DFT results

At the PET-OMat-S (machine-learned potential) level, Ti substituting for Sc in Sc2Rh5B2Ge in P4/mbm (1 in 8) shows a substitution energy E_sub of 0.92 eV.